DFT results

| crystal | symmetry | functional | cell volume per atom [Å³/atom] |
|---|---|---|---|
| Ti-Cu-Ga compound Ti2CuGa | P4/mmm, #123 | DFT-PBEsol | 14.4 |